| compound | symmetry | system | functional | remark | result |
|---|---|---|---|---|---|
| ordered In0.75Al0.25As | P-43m, No. 215 | mobile electrons | r2SCAN+SOC | The undoped crystal's own electrons and holes change the coefficient by 10 μV/K or more up to 10¹⁸ per cm³ at 900 K, and the second set's often at heavier doping and lower temperature too. Those values hang on the gap, and on giving electrons and holes the same relaxation time. r2SCAN usually makes a gap too narrow. HSE06 gives these bands a gap of 0.93 eV | thermopower at 600 K for a doping level of 1e+18 cm⁻³ -228 uV/K; thermopower at 600 K for a doping level of 1e+19 cm⁻³ -88 uV/K |
| zavaritskite (bismuth oxide fluoride) | - | mobile electrons | r2SCAN+SOC | - | thermopower at 600 K for a doping level of 1e+18 cm⁻³ -532 uV/K; thermopower at 600 K for a doping level of 1e+19 cm⁻³ -335 uV/K; thermopower at 600 K for a doping level of 1e+20 cm⁻³ -153 uV/K; thermopower at 600 K for a doping level of 1e+21 cm⁻³ -52 uV/K |
| Ag3Ga3SiSe8 | P-4, No. 81 | mobile electrons | HSE06+SOC | - | thermopower at 600 K for a doping level of 1e+18 cm⁻³ -358 uV/K; thermopower at 600 K for a doping level of 1e+19 cm⁻³ -174 uV/K; thermopower at 600 K for a doping level of 1e+20 cm⁻³ -54 uV/K |
| C2H4AgN5O5 | Cc, No. 9 | mobile electrons | HSE06+SOC | The electrons are so heavy that they may hop rather than move in bands, which the calculation assumes | thermopower at 600 K for a doping level of 1e+18 cm⁻³ -811 uV/K; thermopower at 600 K for a doping level of 1e+19 cm⁻³ -613 uV/K; thermopower at 600 K for a doping level of 1e+20 cm⁻³ -414 uV/K; thermopower at 600 K for a doping level of 1e+21 cm⁻³ -214 uV/K |